Simulation summary

## CaMg3Cd2Bi4 (C2/m)
r²SCAN+rVV10 results
mean atomic volume: 28.9 Å³ per atom